First-principles data

At the WC level, GaSiCN [P3m1] shows a mean atomic volume of 11.0 Å³ per atom.